Simulation summary

fluorite CaF2, defect pair of sodium on the calcium site and hydrogen at an interstitial site, charge 0, C2v symmetry | RPBE at r2SCAN's lattice | mean H–F distance (defect H to 2 F neighbours): 1.137 Å | H···A distance (A = nearest acceptor faced by the defect H, here F): 1.136 Å | d(Na–H) at the defect: 2.166 Å